Computed values

crystal  symmetry  system  functional  remark  result
V2FePt3  Cmmm  (010) surface, 17.0 Å film  r2SCAN  not the ground state; doubtful  avg. NN distance rNN 2.689 Å; vertical distance between the film's topmost and bottommost nuclei 15.61 Å; shortest nearest-neighbor distance 2.666 Å
tetragonal Pt7 V1 (100)  I4/mmm  5.8 Å slab  PBEsol+DMFT  -  largest lasting magnetic moment of any d shell in the paramagnetic regime 1.206 Bohr magnetons; instantaneous d-shell moment (maximum over sites) 2.224 Bohr magnetons; quasiparticle mass renormalisation 1.269